[r²SCAN+rVV10, from the optical spectrum] AlGa3La3 (#12): conduction-electron plasma energy = 1.86 eV
[r²SCAN+rVV10, from the optical spectrum] HgNb6Te8 (P-3): conduction-electron plasma energy = 1.68 eV
[r²SCAN, from the optical spectrum] Bi3Ba7O2 (#139): conduction-electron plasma energy = 1.81 eV
[r²SCAN+rVV10, from the optical spectrum] calcium diantimonide (#12): conduction-electron plasma energy = 4.45 eV
[r²SCAN, from the optical spectrum] Bi2La3Te (#71): conduction-electron plasma energy = 3.25 eV
[r²SCAN, from the optical spectrum] WSi (#198): conduction-electron plasma energy = 4.12 eV
[r²SCAN, from the optical spectrum] Ta2La3N6 (#139): conduction-electron plasma energy = 2.84 eV
[r²SCAN, from the optical spectrum] Be3Pd2Rh (#123): conduction-electron plasma energy = 5.94 eV
[r²SCAN+rVV10, from the optical spectrum] Ta2Ge (I4/mcm): conduction-electron plasma energy = 3.78 eV
[r²SCAN, from the optical spectrum] YCu3O4 (Pm-3n): conduction-electron plasma energy = 1.07 eV
[PBEsol, from the optical spectrum] Sc3Ge4 (#63), wavelength: 633, thickness: 10: conduction-electron plasma energy = 3.16 eV
[r²SCAN, from the optical spectrum] Ga2Zr4S (#12): conduction-electron plasma energy = 3.42 eV
[r²SCAN, from the optical spectrum] Heusler GaFeCo2: conduction-electron plasma energy = 5.98 eV
[r²SCAN, from the optical spectrum] Ni5Ge3 (C2/c): conduction-electron plasma energy = 3.51 eV
[r²SCAN, from the optical spectrum] Mo5Nb7 (#123): conduction-electron plasma energy = 7.36 eV
[r²SCAN, from the optical spectrum] MoTi4Se4 (#87): conduction-electron plasma energy = 2.43 eV
[r²SCAN, from the optical spectrum] Sc2Pt4GaGe (Amm2): conduction-electron plasma energy = 3.50 eV
[r²SCAN+rVV10, from the optical spectrum] La3LiSe4 (#65): conduction-electron plasma energy = 3.36 eV
[r²SCAN, from the optical spectrum] Y3Cu4Si4 (Immm): conduction-electron plasma energy = 3.14 eV
[r²SCAN, from the optical spectrum] Mn5Al (Cmmm): conduction-electron plasma energy = 3.72 eV
[r²SCAN+rVV10, from the optical spectrum] PaSc (P-6m2): conduction-electron plasma energy = 4.90 eV
[r²SCAN, from the optical spectrum] AgPr2Si3 (#191): conduction-electron plasma energy = 2.77 eV
[r²SCAN, from the optical spectrum] antiperovskite NiFe3N: conduction-electron plasma energy = 3.68 eV
[r²SCAN, from the optical spectrum] SnPd2Ba (#62): conduction-electron plasma energy = 3.20 eV
[r²SCAN, from the optical spectrum] Nb3Se4 (#176), wavelength: 633, thickness: 10: conduction-electron plasma energy = 1.80 eV
[r²SCAN, from the optical spectrum] NdPr2Si4 (#71): conduction-electron plasma energy = 3.03 eV
[r²SCAN, from the optical spectrum] FeTbB (#129): conduction-electron plasma energy = 3.11 eV
[r²SCAN+rVV10, from the optical spectrum] CaAu8Bi3 (R3m): conduction-electron plasma energy = 2.52 eV
[r²SCAN, from the optical spectrum] Ta3Si2 (#127): conduction-electron plasma energy = 4.22 eV
[r²SCAN+rVV10, from the optical spectrum] Sc4LiO5 (#87): conduction-electron plasma energy = 5.25 eV
[r²SCAN, from the optical spectrum] CuZr2GeSi3 (#63): conduction-electron plasma energy = 3.32 eV
[r²SCAN, from the optical spectrum] La4Co2Sn5 (C2/m): conduction-electron plasma energy = 1.75 eV